DFT results

According to DFT (r2SCAN), H$_{\mathrm{i}}$ in chalcopyrite MgSiP$_{2}$ (remark: may include the filling of a band) has a binding energy of one added H atom of -1.79 eV.
According to r²SCAN+U, Mn$_{15}$O$_{16}$ in Cmmm has a formation energy of -1.98 eV per atom.
At the DFT (r2SCAN) level, Zr$_{3}$Cu$_{2}$P$_{4}$ in R$\bar{3}$m shows a shear modulus of 72 GPa and a Young's modulus of 184 GPa.
At the the study of a defect (r²SCAN, against HSE06's band edges) level, N$_{\mathrm{O}}$ in Mg$_{4}$ZnO$_{5}$ in C2/m shows a defect's formation energy in mid-gap, under the growth that favours it of 2.58 eV.
At the r²SCAN+rVV10 level, Na4Hf3Be8 in R-3m shows a density of 4.05 g/cm³, a cohesive energy of 3.70 eV/atom and a states at Fermi level of 0.42 per eV per atom.
According to r²SCAN0, Ba$_{7}$Ca$_{16}$CdBr$_{48}$ in Cm has a density of 3.48 g/cm³.
At the HSE06 with spin-orbit coupling level, La$_{3}$BiO$_{3}$ in C2/m shows a calculated band gap of 0.89 eV.
At the DFT (r2SCAN) level, Fe6Sn23 in Fm-3m shows a volume of 23.0 Å³ per atom.
According to r²SCANh, PtCd$_{15}$Ge$_{8}$Si$_{8}$P$_{32}$ in P$\bar{4}$ has a volume of 21.5 Å³ per atom.
At the DFT (r2SCAN) level, a neutral Se vacancy in Rb3Sc3Po2Se4 in C2/m shows a change of the net moment by a vacancy of 1.15 μB.
At the hybrid DFT (HSE06) level, Hf$_{5}$Ge$_{2}$Si$_{3}$O$_{20}$ in I4$_{1}$/amd shows a calculated least direct gap of 7.00 eV and a calculated band gap with spin-orbit coupling of 7.00 eV.
At the PBE0 level, Ba$_{31}$O$_{30}$(OH)Br in P1 shows a formation energy of -2.54 eV per atom.